DFT results

LAK with a full core hole on r2SCAN geometries gives an O atom (neighbours Zn at 1.93 Å (which has 5 O), Zn at 1.96 Å (4 O), Zn at 2.13 Å (4 O), In at 2.36 Å (6 O)) in amorphous InGaZnO4 (pristine structure from quench run 8, 1 eV line broadening, absolute energy scale set by the measured peak of ZnO) (remark: such values missed their lab check; a learned potential made the glass) an onset of the O K-edge absorption (where the cross-section reaches 0.25 Mb) of 531.48 eV, a centroid of the O K-edge absorption (over 528 to 548 eV) of 538.42 eV, a peak energy of the O K-edge absorption (1st of 3 peaks) of 533.4 eV, a peak energy of the O K-edge absorption (2nd of 3 peaks) of 537.6 eV and a peak energy of the O K-edge absorption (3rd of 3 peaks) of 541.0 eV.